{"formula": "Ti3TaTl2C2", "sg": "P3m1", "xc": "DFT-PBEsol", "near-Fermi-level density of states (DOS, window half-width ≈ 0.2 eV) [states/eV per atom]": 0.374, "arithmetic mean of the Voigt and Reuss shear moduli [GPa]": 91.40, "Hill-averaged Young's modulus [GPa]": 226.7, "c11 [GPa]": 272.4, "c12 [GPa]": 66.36, "c13 [GPa]": 95.59}
{"formula": "Sc4PbTe3", "sg": "Pm-3m", "xc": "DFT-r2SCAN", "near-Fermi-level density of states (DOS, window half-width ≈ 0.2 eV) [states/eV per atom]": 0.504, "arithmetic mean of the Voigt and Reuss shear moduli [GPa]": 38.17, "Hill-averaged Young's modulus [GPa]": 96.20, "c11 [GPa]": 159.2, "c12 [GPa]": 20.72, "c44 [GPa]": 25.03}
{"formula": "Ti3VAu2", "sg": "Cm", "xc": "DFT-HSE06", "near-Fermi-level density of states (DOS, window half-width ≈ 0.2 eV) [states/eV per atom]": 0.600}
{"formula": "InAl3N2As2", "sg": "Cm", "case": "at 3 GPa", "xc": "OFR2", "near-Fermi-level density of states (DOS, window half-width ≈ 0.2 eV) [states/eV per atom]": 0.055}